Computed values

r2SCAN+D3(BJ)-ATM gives a neutral Sr interstitial in Sr2CaMoN4 [Pmn21] (32-atom cell, from the pure elements) a formation energy of 2.07 eV. DFT (r2SCAN) gives a vanadium dopant on a zirconium site (site 1 of 3) in HfZr2Co3 [P-3m1, no. 164] (1 out of 12) a length of lattice vector a of 4.496 Å, a unit cell dimension c of 11.02 Å, a mean distance between the dopant and its 8 nearest neighbours of 2.760 Å and a change in cell volume per atom of -1.482 %.